Experimentally, SiO2 (amorphous) has an electron affinity of 0.9 eV (298 K). With GGA-PBEsol, we obtain for the (110) surface plane of orthorhombic tridymite (silicon(IV) oxide) (space group #20) (13.1 Å slab) an electron affinity of 4.75 eV.
With DFT-LDA, we obtain for a (010)-oriented ZnTiMoO6 surface (space group #8) (7.3 Å slab) an electron affinity of 4.54 eV.
With DFT-LDA, we obtain for a nanosheet of MnZnBr4 (space group #10) (thickness of 2 layers) an electron affinity of 4.92 eV.
Measurements on ZnS (phase not stated) find an electron affinity of 3.9 eV (300 K). With HSE06@PBE, we obtain for a (11-20)-oriented 4H-zinc monosulfide surface (space group #186) (5.7 Å slab) an electron affinity of 3.09 eV.
Calculations on the (010) surface of ScIn2AlN4 (space group Cm) (6.8 Å film) with r2SCAN meta-GGA yield an electron affinity of 3.38 eV.
Calculations on a (11-20)-oriented BaHfN2 surface (space group #160) (7.3 Å slab) with optB88-vdW yield an electron affinity of 1.96 eV.
Calculations on a nanosheet of ZrSeTe (space group #160) (thickness of 2 layers) with PW91 yield an electron affinity of 5.31 eV.
When ZnO (P63mc) is measured, the electron affinity is 4.2 eV. Calculations on a (110)-oriented zinc blende ZnO surface (8.1 Å slab) with GGA-PBEsol yield an electron affinity of 4.78 eV.